{"compound": "unsupported (111) nanosheet of 2 cation layers taken from the cubic P-43m polymorph of HfO2", "system": "bare", "method": "r2SCAN on r2SCAN+rVV10 geometries", "remark": "not checked against measurements", "energy of the parent bulk crystal relative to the bulk monoclinic (P21/c) phase [meV per cation]": 176.4}